Calculated properties

When FeIn(BO3)2 (R-3) is calculated with r²SCAN+U, the largest atom-resolved magnetic moment is 4.08 Bohr magnetons, the μ0M is 0.00 T and the energetic preference for ferromagnetism over the lowest-lying alternative ordering is -7 meV per magnetic atom.
We ran r²SCAN+rVV10 on Au3InBi (P21/c) and found that its E_f is -0.1 eV atom⁻¹.
When Dy3Y2Pd2Pb (I4cm) is calculated with r2SCAN (remark: 4f moments left out), the net magnetic moment μ is 0.0 μB/atom.
When TiC on 1.8 nm HfO2 and 0.7 nm SiO2, oxygen plane with 3 N, contact plane with 3 Al and 1 Ga is calculated with PBE, the Vth is 0.606 V, the log₁₀ of the gate dielectric leakage is -5.64 A/cm², the WF_eff is 4.81 eV and the W_sep is 5.71 J/m².